Calculated properties

RPBE on r2SCAN geometries predicts that substitutional potassium on an copper site in a-Cu50Ta50 (mean over sites) (remark: not checked against measurements; a learned potential made the glass; only 1 site gave a value; sites were chosen for an easy hop of the host's atom) has a barrier to hop into a neighbouring Cu vacancy of 0.10 eV.